formula & symmetry & method & result \\
\hline
Rh7Y4Ge6 & No. 229 & DFT (r2SCAN) & electrons per atom (filled shells, Y 4d) 2.0; band centre from the Fermi level (filled shells, Y 4d) -3.00 eV; electrons per atom (filled shells, Rh 4d) 8.3; band centre from the Fermi level (filled shells, Rh 4d) -2.67 eV; electrons per atom (filled shells, Ge 4s) 1.3; band centre from the Fermi level (filled shells, Ge 4s) -9.09 eV \\
GaAuPd2 & No. 123 & DFT (r2SCAN) & electrons per atom (filled shells, Pd 4d) 9.3; band centre from the Fermi level (filled shells, Pd 4d) -2.74 eV; electrons per atom (filled shells, Au 5d) 9.6; band centre from the Fermi level (filled shells, Au 5d) -4.62 eV; electrons per atom (filled shells, Ga 4s) 1.3; band centre from the Fermi level (filled shells, Ga 4s) -6.29 eV \\
C12H11FeNO5S & P-1 & r2SCAN+rVV10 & electrons per atom (filled shells, C 2p) 2.6; band centre from the valence band top (filled shells, C 2p) -5.66 eV; electrons per atom (filled shells, O 2p) 4.5; band centre from the valence band top (filled shells, O 2p) -5.22 eV; electrons per atom (filled shells, S 3p) 4.4; band centre from the valence band top (filled shells, S 3p) -2.07 eV \\
ZrSbH & No. 187 & DFT (r2SCAN) & electrons per atom (filled shells, H 1s) 1.2; band centre from the Fermi level (filled shells, H 1s) -5.34 eV \\
NaH3SSe & No. 12 & r2SCAN+rVV10 & electrons per atom (filled shells, H 1s) 0.7; band centre from the valence band top (filled shells, H 1s) -5.49 eV; electrons per atom (filled shells, Se 4p) 4.8; band centre from the valence band top (filled shells, Se 4p) -1.04 eV; electrons per atom (filled shells, S 3p) 4.6; band centre from the valence band top (filled shells, S 3p) -3.26 eV \\
TaS3 & P21/m & r2SCAN+rVV10 & electrons per atom (filled shells, Ta 5d) 3.7; electrons per atom (filled shells, S 3p) 4.4; band centre from the valence band top (filled shells, S 3p) -3.46 eV \\
Pt12MnHf3 & No. 123 & DFT (r2SCAN) & electrons per atom (filled shells, Hf 5d) 2.9; band centre from the Fermi level (filled shells, Hf 5d) -3.98 eV; electrons per atom (filled shells, Mn 3d) 5.4; band centre from the Fermi level (filled shells, Mn 3d) -2.91 eV; electrons per atom (filled shells, Pt 5d) 9.0; band centre from the Fermi level (filled shells, Pt 5d) -3.64 eV \\
Ni16Zr3Pr5As12 & No. 189 & DFT (r2SCAN) & electrons per atom (filled shells, As 4s) 1.5; band centre from the Fermi level (filled shells, As 4s) -12.19 eV; electrons per atom (filled shells, As 4p) 3.8; band centre from the Fermi level (filled shells, As 4p) -4.49 eV \\
Al5Cu3Ba2 & No. 72 & DFT (r2SCAN) & electrons per atom (filled shells, Ba 5p) 5.9; band centre from the Fermi level (filled shells, Ba 5p) -13.16 eV; electrons per atom (filled shells, Cu 3d) 9.7; band centre from the Fermi level (filled shells, Cu 3d) -3.15 eV; electrons per atom (filled shells, Al 3p) 2.5; band centre from the Fermi level (filled shells, Al 3p) -2.45 eV \\
gallium trifluoride (GaF3) & No. 221 & DFT (r2SCAN) & electrons per atom (filled shells, Ga 4s) 0.4; band centre from the valence band top (filled shells, Ga 4s) -5.65 eV; electrons per atom (filled shells, Ga 4p) 0.6; band centre from the valence band top (filled shells, Ga 4p) -3.20 eV; electrons per atom (filled shells, F 2p) 5.6; band centre from the valence band top (filled shells, F 2p) -1.58 eV \\
BaCuSn2S4 & Cmcm & DFT (r2SCAN) & electrons per atom (filled shells, Sn 5p) 1.7; electrons per atom (filled shells, S 3p) 4.9; band centre from the Fermi level (filled shells, S 3p) -3.34 eV \\
Mo2W2Nb3 & No. 166 & DFT (r2SCAN) & electrons per atom (filled shells, Nb 4d) 4.2; band centre from the Fermi level (filled shells, Nb 4d) -2.13 eV; electrons per atom (filled shells, W 5d) 4.8; band centre from the Fermi level (filled shells, W 5d) -2.34 eV; electrons per atom (filled shells, Mo 4d) 5.2; band centre from the Fermi level (filled shells, Mo 4d) -2.30 eV \\